Computed values

When B₃Ga₂O₉Tl (Cc) is calculated with r²SCAN+rVV10, the net magnetic moment μ is 0.00 μB/atom.